We ran r2SCAN+rVV10 on monoclinic C13H20Cl2N2Ru (Cc) and found that its nitrogen 2p occupation number per atom is 3.6, its occupied N 2p band center relative to the valence band maximum is -6.35 eV, its hydrogen 1s occupation number per atom is 0.7, its occupied H 1s band center relative to the valence band maximum is -6.05 eV, its ruthenium 4d occupation number per atom is 6.7 and its occupied Ru 4d band center relative to the valence band maximum is -1.70 eV. We ran r2SCAN+U on monoclinic BaF8Ni2 (C2) and found that its NN Ni–F separation is 1.77 Å and its NN Ba–F separation is 2.69 Å. We ran r²SCAN on monoclinic dicobalt phosphide (Co2P) (Pm) and found that its intraband plasma frequency is 0.62 eV, its root-mean-square Fermi velocity is 0.97 ×10⁵ m/s, its figure of merit ρ_0λ is 143 ×10⁻¹⁶ Ω m², its ω_p,min is 0.54 eV, its plasma frequency along the direction where it is highest is 0.75 eV and its figure of merit ρλ along the optimal transport axis is 103 ×10⁻¹⁶ Ω m². When triclinic C4H4O5N (P-1) is calculated with r2SCAN+rVV10, the C11 is 32.6 GPa, the C12 is 23.3 GPa, the C13 is 3.5 GPa, the C22 is 26.0 GPa, the C23 is 17.9 GPa and the C33 is 95.3 GPa. When ScTi2NiIr2Al3 (Amm2) is calculated with r²SCAN, the iridium 5d occupation number per atom is 8.0, the E_F-referenced center of mass of the occupied Ir 5d partial DOS is -3.20 eV, the aluminum 3p occupation number per atom is 2.4 and the E_F-referenced center of mass of the occupied Al 3p partial DOS is -3.20 eV. We ran r2SCAN+rVV10 on (C12H14N2)Br2 (P-1) and found that its mean Bader effective charge Q_B of C is 0.21 e, its mean Bader effective charge Q_B of H is 0.12 e, its mean Bader effective charge Q_B of N is -1.34 e and its mean Bader effective charge Q_B of Br is -0.76 e. We ran r²SCAN on monoclinic AlAuBa2Zn6 (C2/m) and found that its intraband plasma frequency is 3.08 eV, its root-mean-square Fermi velocity is 4.46 ×10⁵ m/s, its figure of merit ρ_0λ is 24.7 ×10⁻¹⁶ Ω m², its ω_p,min is 2.50 eV, its plasma frequency along the direction where it is highest is 3.42 eV and its figure of merit ρλ along the optimal transport axis is 21.0 ×10⁻¹⁶ Ω m². We ran r²SCAN on Ca3AuAl3 (C2/m) and found that its average Bader volume of Ca is 15.9 Å3, its average Bader volume of Au is 38.7 Å3 and its average Bader volume of Al is 30.6 Å3.